formula; space group; system; method; result
Li3Ag2F4; P-3m1; -; r2SCAN; "density 5.63 g/cm^3; energy relative to competing phases 9 meV per atom; cohesive energy 3.94 eV atom⁻¹; density of states at the Fermi energy 0.03 per eV per atom"
Ba3SrCa3; R3; -; r2SCAN; net magnetization 0.00 Bohr magnetons per atom
Cs4Te3SeS2; P-1; -; r2SCAN+rVV10; net magnetization 0.00 Bohr magnetons per atom
HgB2S2; P-3m1; -; r2SCAN; enthalpy of formation -0.34 eV atom⁻¹
La3Au3BiSb3; R3c; temperature: 300; derived from AMSET without the carriers' screening of phonons (r2SCAN's bands fitted to HSE06's, with spin-orbit coupling), and from the phonons' Boltzmann equation (r2SCAN); ZT_max (p-type, T = 900 K, κph scaled from 300 K) 2.89
MgZr4N6; C2/m; temperature: 300; r2SCAN; "lattice contribution to the thermal conductivity at 300 K, maximized over direction (Boltzmann equation, r2SCAN functional) 5.73 W/mK; directionally averaged lattice thermal conductivity κl at 300 K for a monoisotopic composition (Peierls–Boltzmann equation, r2SCAN) 4.63 W/mK; four-phonon contribution to the total scattering rate of heat-carrying phonons at 300 K (r2SCAN) 26 %; MFP below which phonons contribute 50% of κ_lat at 300 K (r²SCAN, BTE) 15.1 nm; r2SCAN-BTE κl ∥ a at 300 K 5.04 W/mK; κ_lat,b (300 K, BTE, r2SCAN) 3.23 W/mK"
Li5B4; P-3m1; -; r2SCAN; enthalpy of formation -0.17 eV atom⁻¹
Ho3Zr2Al4; P63/mcm; -; r2SCAN; incompressibility 76 GPa